DFT results

Calculations on a (411)-oriented Pt8Cd surface (I4/mmm, tetragonal) with r²SCAN yield a surface energy σ of 1.70 J m-2.
With r²SCAN, we obtain for the (10-1) surface plane of calcium metastannate (CaSnO3) (C2/m, monoclinic) a surface energy σ of 0.70 J m-2.